First-principles data

Within DD-RSH-CAM + a hydrogenic model with r2SCAN's band mass, Ag at an interstitial site in BiSbTe3 (P2/m, no. 10) (an ordered alloy) (remark: an unsure finite-size correction; a lower state may be missing; spin-orbit coupling matters here, and is left out; less sure for a partly filled d or f shell; this method missed its lab check) is found to have a transition level above valence band (+1/0) of 0.47 eV and a transition level below conduction band (+1/0) of 0.00 eV.
Si substituting for Y in cubic yttrium sesquioxide (Ia-3, no. 206) (on the Y site with 6 O neighbours at a mean 2.28 Å, net spin 0 μB at charge -1 and 1 μB at charge -2, in a metastable form at charge -1) was studied in r2SCAN (remark: it has rearranged away from the named sites; this method missed its lab check), where its transition level above valence band (-1/-2) equals 4.01 eV and its transition level below conduction band (-1/-2) equals 0.66 eV.
Within PBEsol on r2SCAN geometries, an extra Ni atom in amorphous SiOₓ with x = 1.5 (mean over cells' lowest sites) (remark: not checked against measurements; the glass is a bond-switching model) is found to have a transition level above valence band (0/-1) of 2.29 eV.
The Y–Mg complex (Y_Hf–Mg_Hf) in monoclinic hafnium(IV) oxide (in its lowest form at each charge) was studied in HSE06 (remark: its two charges lie on unlike sites or axes; not checked against measurements), where its transition level above valence band (0/-1) equals 1.03 eV, its pressure coefficient of the transition level's height above the valence band (0/-1) equals -2 meV/GPa and its pressure coefficient of the transition level's depth below the conduction band (0/-1) equals 2 meV/GPa.
Within DD-RSH-CAM, Cr substituting for Al in luzonite Ga3AlAs4 (an ordered alloy) (remark: less sure for a partly filled d or f shell; a charge may not be stable; this method missed its lab check) is found to have a transition level above valence band (+1/0) of 0.04 eV and a transition level below conduction band (+1/0) of 1.85 eV.
Within r2SCAN with HSE06 band edges, W at an interstitial site in cubic scandium sesquioxide (Ia-3, no. 206) (remark: a lower state may be missing; spin-orbit coupling matters here, and is left out; less sure for a partly filled d or f shell; a charge may not be stable; the host's gap may be too narrow) is found to have a transition level above valence band (+2/+1) of 3.03 eV and a transition level below conduction band (+2/+1) of 2.66 eV.
Within r2SCAN, C substituting for Al in α-aluminum(III) oxide (R-3c, no. 167) (net spin 0 μB at charge +1 and 1 μB at charge 0) (remark: this method missed its lab check) is found to have a transition level above valence band (+1/0) of 3.79 eV and a transition level below conduction band (+1/0) of 3.36 eV.
Pt at an interstitial site in hafnium zirconate (P21, no. 4) (an ordered alloy) was studied in r2SCAN with HSE06 band edges (remark: a lower state may be missing; spin-orbit coupling matters here, and is left out; less sure for a partly filled d or f shell; the host's gap may be too narrow; the guest may have taken a host atom's site), where its transition level above valence band (0/-2) equals 3.67 eV and its transition level below conduction band (0/-2) equals 2.04 eV.